acetic acid adsorbed on fluorinated MgO(111), with 13.1 bridging F per nm² (coverage 1.09 per nm², intact) was studied in r2SCAN+rVV10, where its shortest nonbonded distance from adsorbate C to surface F equals 2.77 Å, its largest change in C-H bond length on adsorption equals -0.005 Å, its largest change in C-O bond length on adsorption equals 0.002 Å and its largest change in O-H bond length on adsorption equals 0.001 Å.